compound, system, method, remark, result
oxo-transfer reaction MoCl4 + N2O → MoOCl4 + N2 in the gas phase, -, transition-state theory with Eckart tunneling on ωB97M-V//ωB97X-D3(BJ), "this method missed its lab check on rates; spin-contaminated; needs a change of spin, so may be far slower", "log10 per-collision reaction probability (singlet PES, HPL, 100 °C) -23.8; log10 per-collision reaction probability (singlet PES, HPL, 200 °C) -19.7; log10 per-collision reaction probability (singlet PES, HPL, 300 °C) -17.0; log10 per-collision reaction probability (singlet PES, HPL, 400 °C) -15.0"
wurtzite AlN with 20.8% Sc on the cation sublattice, "stress-free, one quasi-random Al38Sc10N48 cell", DFT-LDA, the same calculation in r2SCAN+rVV10 missed its lab check, "ε∞,⊥ 5.03; εzz^∞ (z ∥ c) 5.28"
clean beta-phase Ga2O3(010) substrate after H2O2 adsorption, "coverage 0.73 per nm², intact", r2SCAN+rVV10, "the surface is metastable, as it has a lower form; at best metastable, as a reacted form is lower in r2SCAN+rVV10", net atoms-in-molecules (Bader) charge on the adsorbate 0.03 e; VL shift upon adsorption -0.11 eV
clean (0001) surface of ruthenium, "reaction Ru(tmm)(CO)3 → Ru(tmm)(CO)2* + CO* (Ru(tmm)(CO)3 = tricarbonyl(trimethylenemethane)ruthenium) at a full inhibitor layer of C6H6 (bound by C6H6 → C6H6*; 2.5 per nm²), less one molecule per cell,, 1.57 nm² cell, gas at 10 Pa", transition-state theory on r2SCAN+rVV10, not checked against measurements; with estimated vibrations, "Arrhenius parameter Ea for the rate constant from the adsorbed state at 250 °C 0.10 eV; log10 of the attempt frequency for reaction from the adsorbed state in s⁻¹ at 250 °C 13.1; log10 of the surface reaction rate constant relative to the adsorbed state, k in s⁻¹, T = 250 °C 12.1; decadic logarithm of the reverse reaction rate constant, k in s⁻¹, at 250 °C 8.8; log10 of the site-normalized forward reaction rate in s⁻¹ at 250 °C, treating the reaction as irreversible 4.2"
an isolated pair of neutral Co and Re atoms, "lowest electronic state found, relative to the separate atoms", scalar-relativistic r2SCAN, "not checked against measurements; r2SCAN's free Co atom has a configuration that isn't the lowest in CCSD(T); lacks spin-orbit coupling, which matters here", interaction energy at a separation of 1 Å 131.9 eV; interaction energy at a separation of 1.1 Å 77.40 eV; interaction energy at a separation of 1.2 Å 44.78 eV; interaction energy at a separation of 1.3 Å 25.30 eV; interaction energy at a separation of 1.4 Å 13.88 eV; interaction energy at a separation of 1.5 Å 7.234 eV
"Si0.5Ge0.5(100)-(2×1), with one H on each dimer atom", "reaction Si-H* + Zr(NMe2)4 → Si-Zr(NMe2)3* + HNMe2 (ligand exchange on a hydrogen-ended surface), 1.22 nm² cell", rev-vdW-DF2//r2SCAN+rVV10, not checked against measurements; a lower path may exist; one random arrangement of the alloy, Ea from the adsorbed state 0.44 eV; relative energy of the transition state (zero = separated reactants) -0.18 eV; backward barrier from the adsorbed products 0.34 eV; overall energy barrier including desorption (largest rise from any state to a later one) 0.44 eV
gas-phase dissociation SnCl2(SMe2)⁺ → SnCl(SMe2)⁺ + Cl, -, ωB97M-V//ωB97X-D3(BJ), not checked against measurements, E_diss at 0 K 1.75 eV
an O vacancy in amorphous In-Ga-Zn oxide (In:Ga:Zn = 1:2:1), mean over sites, r2SCAN meta-GGA, a learned potential made the glass; not checked against measurements; the RPA puts such levels lower in energy, "(2+/0) charge transition level below the CBM -0.03 eV; depth of the ε(+2/0) transition level below the CBM, after any downhill hop at each charge -0.33 eV; ε(+2/0) below the CBM, with both charge states at the same site 0.06 eV"
the aqueous cleavage of the In-O bond of In(OH)2(H2O)-OIn(OH)2(H2O) (a cluster model of In2O3) by HF with H3O⁺, "3 further explicit waters, etchant at 1 mol/L, its parts already together, a path on which the metal first binds the new group", B3LYP-D4/C-PCM, "this method missed its lab check; the metal has fewer neighbors than in many solids, so may react far more easily than its film; the metal may hold too few waters; ωB97M-V's barriers on metals are below measured ones; forms with a further bridge, which can be much lower, were left out", free energy rise between the two structures that determine the ωB97M-V barrier (25 °C) 43.5 kJ mol⁻¹
one Rh atom on free-standing graphene with a divacancy whose 4 rim atoms are replaced by N, -, r2SCAN+rVV10, this method missed its lab check, "binding strength at the deepest site, measured from the isolated atom (positive if bound) 7.25 eV; ΔE at the most stable site vs. bulk Rh -1.46 eV; energy at the global minimum site vs. adatom on the pristine sheet -5.86 eV"
"OH/H-terminated Si(100)-(2×1) (one of each per dimer, all OH on the same side of the dimer row)", "C atom (in C2H6Al; bonded to 3 H and Al; one of 2 alike) of reacted AlMe3 (split into C2H7AlO (with OH from the slab, on O) and CH3 (on Si)), coverage 0.85 per nm²", PBEsol ΔSCF on r2SCAN+rVV10 geometries, "its lab check passed, but had no case like this; other products may be lower", "EB(C 1s) (adsorbate-free surface E_vac = 0, calibrated to one experimental line) 288.08 eV"
gaseous SiEt3Cl, name: chlorotriethylsilane, binary-encounter-Bethe (BEB) theory on Hartree-Fock orbitals with an ωB97M-V threshold, not checked against measurements, total electron-impact ionization cross section at 70 eV 22.6 Å²; total electron-impact ionization cross section at 100 eV 21.9 Å²; total electron-impact ionization cross section at 200 eV 17.1 Å²; total electron-impact ionization cross section at 500 eV 9.89 Å²; total electron-impact ionization cross section at 1000 eV 5.95 Å²